With r²SCAN, we obtain for a HfZr2P(121) slab (P42/n) a specific surface energy of 2.0 J/m^2.

Calculations on Cd3(SH)S2Cl (P21/m) with r²SCAN+rVV10 yield a formation energy from the elements of -0.8 eV/atom.

Calculations on HgTa2O6 (Pbcn) with r²SCAN yield a calculated density of 9.35 g/cc, an energy relative to the most stable decomposition products of 36 meV per atom and a cohesive energy (E_coh) of 6.20 eV/atom.

Calculations on CoNi2Bi2S2 (I212121) with r²SCAN+rVV10 yield a calculated density of 8.75 g/cc, an energy relative to the most stable decomposition products of 55 meV per atom, a cohesive energy (E_coh) of 3.96 eV/atom and a total density of states (TDOS) at EF of 0.33 per eV per atom.

Calculations on LaCoSb2 (P4/nmm) with r²SCAN yield a bulk modulus K of 70 GPa.

Calculations on CaNiO3 (R-3) with r²SCAN+U yield a net magnetization of 0.0 μB/atom.

Calculations on Se on Br's site in Tl2ThBr6 (P21/c) with the study of a defect (r²SCAN+rVV10, against HSE06's band edges) yield a ΔHf of the defect at EF = E_VBM + Eg/2 in its most favorable growth limit of 0.57 eV.

With r²SCAN+rVV10, we obtain for a KNbTe2(10-11) slab (P31m) (remark: may be polar) a specific surface energy of 0.5 J/m^2.

Calculations on Hf3Pt3GaSn2 (Imm2) with r²SCAN yield a net magnetization of 0.0 μB/atom.

Calculations on a FeSi-type osmium monosilicide(100) slab with r²SCAN yield a specific surface energy of 2.4 J/m^2.

With r²SCAN, we obtain for V_O[0] in Na9Ag3BiNb3O16 (R3m) a vacancy-induced change in total magnetic moment of 0.00 μ_B.

Calculations on Hf2ZrN4 (Cmcm) with TASK yield a calculated smallest vertical gap minus fundamental gap at the TASK level of 0.25 eV.

Calculations on Pd19Tl5 (Pmm2) with r²SCAN yield a net magnetization of 0.0 μB/atom.

Calculations on a PrRu2Si2(111) slab (Fddd) with r²SCAN yield a vacuum work function of 3.4 eV.

Calculations on V_O[0] in Mg2HfTiO6 (Ibca) (O-rich) with r²SCAN+U yield an E_f of 6.0 eV.

With r²SCAN, we obtain for LiWO2 (P-1) a formation energy from the elements of -2.0 eV/atom.

Calculations on indium orthoarsenate (Pnma) with an optimally tuned hybrid with spin-orbit coupling yield a calculated bandgap energy of 5.2 eV.

Calculations on CaY3CuAu3Si4 (Cmcm) with r²SCAN yield a bulk modulus K of 94 GPa.

Calculations on BaNb3Te3 (P63/m) with r²SCAN+rVV10 yield a net magnetization of 0.0 μB/atom.

Calculations on Ti18Ta2O41 (C2) with r²SCAN+U yield a calculated density of 4.50 g/cc and an energy relative to the most stable decomposition products of 34 meV per atom.

Calculations on Sc8Ag4Ga3Sn (Pm-3m) with PBEsol yield a V/N of 19 Å^3/atom.

With PBEsol, we obtain for Sc4SnSe3 (I4/mmm) a mean surface energy of the equilibrium morphology of 0.55 J/m^2, an area fraction of the dominant facet family in the Wulff shape of 69 %, an equilibrium crystal shape (ECS) flatness of 1, a Wulff shape elongation of 1.11, a Wulff shape sphericity Ψ of 0.80 and a ΔEf (5 nm particle) of -1.307 eV/atom.

With r²SCAN, we obtain for NaAg3Ru4O12 (R-3m) a calculated density of 6.08 g/cc, an energy relative to the most stable decomposition products of 48 meV per atom and a cohesive energy (E_coh) of 4.35 eV/atom.

Calculations on SrPtO3 (Pnma) with HSE06 yield a calculated direct gap Eg^dir of 1.72 eV and a calculated E_gap with SO coupling of 1.58 eV.